formula & system & theory & remark & harmonic band position averaged over modes with intensities as weights [cm^-1] \\
\hline
trimethylsilylated α-cristobalite SiO$_2$(101) (2.4 OSiMe3/nm², 2.4 OH/nm²) & band of the antisymmetric C-H stretch of CH3 bonded to Si (10 modes per cell) at the reacting site after the step O-H* + SiMe3(NMe2) → O-SiMe3* + HNMe2, 1.6 nm² surface cell & GGA-PBEsol & such values missed their lab check in r2SCAN+rVV10; one of several forms of this termination; the product may have lower forms & 3041 \\